Simulation summary

At the r²SCAN+rVV10 level, defect chalcopyrite In2CdSe4 shows a dNN(In–Se) of 2.60 Å and a dNN(Cd–Se) of 2.65 Å.
According to r²SCAN, Ca2Ir2GaAl3 (Cm) has a dNN(Ir–Al) of 2.50 Å, a dNN(Ir–Ga) of 2.55 Å and a dNN(Ca–Ir) of 2.89 Å.
At the r²SCAN+rVV10 level, triclinic C20H34N4O18U2 (P-1) shows a dNN(H–O) of 0.99 Å, a dNN(N–H) of 1.04 Å, a dNN(H–C) of 1.09 Å, a dNN(C–O) of 1.24 Å, a dNN(N–C) of 1.46 Å and a dNN(U–O) of 1.78 Å.
According to r²SCAN, rhombohedral intermetallic Mg4Rh2Cu (R-3m) has a dNN(Mg–Rh) of 2.58 Å and a dNN(Mg–Cu) of 2.70 Å.
According to r²SCAN, orthorhombic Sr2Ga3Ge (strontium gallium germanide) (Fmmm) has a shortest Ga–Ga bond length of 2.45 Å, a dNN(Ga–Ge) of 2.48 Å and a dNN(Sr–Ge) of 3.39 Å.
At the r²SCAN level, monoclinic Hf3NaCs4H2F19 (P21/m) shows a dNN(H–F) of 0.98 Å, a dNN(Hf–F) of 1.99 Å, a dNN(Na–F) of 2.17 Å and a dNN(Cs–F) of 2.89 Å.
According to r²SCAN+rVV10, PtTe2F (C2/m) has a dNN(Te–F) of 2.05 Å and a dNN(Pt–Te) of 2.66 Å.
According to r²SCAN+rVV10, KAg2NbBr8 (P-1) has a dNN(Nb–Br) of 2.51 Å, a dNN(Ag–Br) of 2.62 Å and a dNN(K–Br) of 3.19 Å.
According to r²SCAN, orthorhombic intermetallic Nb2FeRh5 (Pbam) has a dNN(Fe–Rh) of 2.67 Å and a dNN(Nb–Rh) of 2.69 Å.
At the r²SCAN level, orthorhombic intermetallic Ba4PdAg3 (Pmm2) shows a shortest Ag–Ag bond length of 2.94 Å, a dNN(Pd–Ag) of 2.95 Å, a dNN(Ba–Pd) of 3.33 Å and a dNN(Ba–Ag) of 3.37 Å.
According to r²SCAN+rVV10, monoclinic C6H10N8O12Sr (C2/c) has a dNN(O–H) of 0.97 Å, a dNN(C–H) of 1.08 Å, a dNN(O–N) of 1.22 Å, a dNN(C–N) of 1.33 Å and a dNN(Sr–O) of 2.63 Å.
At the r²SCAN+U+rVV10 level, tetragonal Mn2Rb3Br2Cl5 (I4/mmm) shows a dNN(Mn–Cl) of 2.52 Å, a dNN(Mn–Br) of 2.66 Å, a dNN(Rb–Br) of 3.41 Å and a dNN(Rb–Cl) of 3.41 Å.
At the r²SCAN level, monoclinic intermetallic Ba4Pd2Al3 (C2/m) shows a dNN(Pd–Al) of 2.55 Å, a dNN(Ba–Pd) of 3.30 Å and a dNN(Ba–Al) of 3.46 Å.
According to r²SCAN, Ba2Pd5Cu5 (Pmmm) has a dNN(Pd–Cu) of 2.60 Å, a shortest Pd–Pd bond length of 2.75 Å and a dNN(Ba–Pd) of 3.02 Å.
At the r²SCAN level, orthorhombic PdPt2P (palladium platinum phosphide) (Cmcm) shows a dNN(Pd–P) of 2.28 Å and a dNN(Pt–P) of 2.32 Å.
According to r²SCAN+rVV10, triclinic C21H18Si (P-1) has a dNN(C–H) of 1.06 Å, a shortest C–C bond length of 1.21 Å and a dNN(Si–C) of 1.87 Å.
At the r²SCAN+rVV10 level, triclinic C24H38N4NiO4P2S4 (P-1) shows a dNN(H–C) of 1.08 Å, a dNN(N–C) of 1.29 Å, a shortest C–C bond length of 1.38 Å, a dNN(C–O) of 1.47 Å, a dNN(P–O) of 1.58 Å and a dNN(P–S) of 1.99 Å.
At the r²SCAN level, tetragonal intermetallic ScPt6Zn (P4/mmm) shows a shortest Pt–Pt bond length of 2.75 Å, a dNN(Pt–Zn) of 2.75 Å and a dNN(Sc–Pt) of 2.79 Å.
According to r²SCAN, V5Mo2Rh (I4/mmm) has a dNN(V–Mo) of 2.62 Å, a dNN(V–Rh) of 2.62 Å and a shortest V–V bond length of 2.62 Å.
At the r²SCAN level, orthorhombic intermetallic Ca2Ag3Sn4 (Fmmm) shows a dNN(Ag–Sn) of 2.87 Å and a dNN(Ca–Sn) of 3.29 Å.
At the r²SCAN level, tetragonal intermetallic La2Ag4Zn3In (P-4m2) shows a dNN(Ag–Zn) of 2.57 Å, a dNN(Ag–In) of 2.75 Å and a dNN(La–Ag) of 3.33 Å.
At the r²SCAN level, orthorhombic Zr3AgO (zirconium silver oxide) (Cmcm) shows a dNN(Zr–O) of 2.26 Å and a dNN(Zr–Ag) of 2.89 Å.
According to r²SCAN, tetragonal intermetallic Mn3Pd12Al (P4/mmm) has a dNN(Pd–Al) of 2.72 Å, a shortest Pd–Pd bond length of 2.72 Å and a dNN(Mn–Pd) of 2.76 Å.
At the r²SCAN level, tetragonal intermetallic SrPdAgGa2 (P4/nmm) shows a dNN(Pd–Ga) of 2.51 Å, a dNN(Ag–Ga) of 2.66 Å and a dNN(Sr–Ag) of 3.36 Å.
At the r²SCAN level, monoclinic AcLiP4O12 (C2/c) shows a dNN(P–O) of 1.48 Å, a dNN(Li–O) of 1.94 Å and a dNN(Ac–O) of 2.51 Å.
According to r²SCAN, Sr2CeZrO6 (P21/c) has a dNN(Zr–O) of 2.11 Å, a dNN(Ce–O) of 2.25 Å and a dNN(Sr–O) of 2.50 Å.
At the r²SCAN level, ScMgNiCu (F-43m) shows a dNN(Mg–Ni) of 2.71 Å, a dNN(Sc–Cu) of 2.71 Å and a dNN(Sc–Ni) of 2.71 Å.
According to r²SCAN, cubic intermetallic Tb4RhIn (F-43m) has a dNN(Tb–Rh) of 2.82 Å, a shortest In–In bond length of 3.18 Å and a dNN(Tb–In) of 3.25 Å.
At the r²SCAN level, tetragonal SrNi4B4 (strontium nickel boride) (P42/n) shows a shortest B–B bond length of 1.76 Å, a dNN(Ni–B) of 2.00 Å and a dNN(Sr–B) of 2.85 Å.
According to r²SCAN, fcc Sr has a shortest Sr–Sr bond length of 4.32 Å.
At the r²SCAN level, Rb3YNb2O8 (P-3m1) shows a dNN(Nb–O) of 1.79 Å, a dNN(Y–O) of 2.27 Å and a dNN(Rb–O) of 2.66 Å.
According to r²SCAN+rVV10, tetragonal Tl3BeCl5 (thallium beryllium chloride) (I4/mcm) has a dNN(Be–Cl) of 2.03 Å and a dNN(Tl–Cl) of 3.14 Å.